Computed values

HSE run on Ra3Tc2O8 (#166) finished: calculated band gap = 2.7 eV